DFT results

| Crystal | Theory | Remark | E_form [eV atom⁻¹] |
|---|---|---|---|
| CuPt-type In0.5Al0.5P | PBE+D3(BJ) | doubtful: it includes the strain energy of another functional's geometry | -0.37 |